Simulation summary

NaGeCl3 (R3c, #161) by DFT (PBEsol) → elastic Debye temperature 147.6 K
Y2ScZn (P4mm, #99) by DFT (PBEsol) → elastic Debye temperature 282.5 K
Sr2AsCl (R-3m, #166) by vdW-DF2 → elastic Debye temperature 226.1 K
ScRhPtIn (I-4m2, #119) by DFT (PBEsol) → elastic Debye temperature 321.1 K
WMo3N4 (Cmm2, #35) by DFT (PBEsol) → elastic Debye temperature 625.9 K
ScZrZn2 (P4/mmm, #123) by DFT (PBEsol) → elastic Debye temperature 333.4 K
ZrTaMoSi6 (P2, #3) by DFT (PBEsol) → elastic Debye temperature 611.8 K
In3AlAsSb3 (Pm, #6) by MACE-MPA-0 (machine-learned potential) → elastic Debye temperature 199.8 K
HgAlSeI (P3m1, #156) by DFT (PBEsol) (remark: doubtful: it relaxed to a cell whose proportions differ from the given one's by over 8%) → elastic Debye temperature 138.0 K
CdPb3Se3Te (R3m, #160) by DFT (PBEsol) → elastic Debye temperature 123.6 K
Y2In3Al3 (Pmmm, #47) by DFT (PBEsol) → elastic Debye temperature 335.1 K
HfPd2Te6 (R-3) by PET-OMAD-S (machine-learned potential) → elastic Debye temperature 121.9 K
MoSi2C3 (Imm2, #44) by DFT (PBEsol) → elastic Debye temperature 660.3 K
CaMgAsH (P4/nmm, #129) by LDA+SOC → elastic Debye temperature 401.7 K
Au2Te2Se (C2/m, #12) by r2SCAN meta-GGA → elastic Debye temperature 187.2 K
Cd2ScZn (F-43m) by DFT (PBEsol) → elastic Debye temperature 258.3 K
CdHfN2 (I41/amd, #141) by WC → elastic Debye temperature 422.7 K
BaAg2SnO4 (I222, #23) by DFT (PBEsol) → elastic Debye temperature 230.5 K
LiLa2RuO6 (C2/m, #12) by DFT (PBEsol) (remark: not the ground state) → elastic Debye temperature 373.9 K
LiK2AgO2 (I4/mmm, #139) by DFT (PBEsol) → elastic Debye temperature 314.5 K
Mo2Co3Cu (P-6m2, #187) by DFT (PBEsol) (remark: doubtful) → elastic Debye temperature 406.9 K
Ti2Cu3 (C2/m, #12) by DFT (PBEsol) → elastic Debye temperature 369.8 K
InGaAl4P2As4 (Cm, #8) by PET-OMat-S (machine-learned potential) → elastic Debye temperature 366.2 K
Sr2MgZn (P4/mmm, #123) by HSE06 hybrid DFT → elastic Debye temperature 209.1 K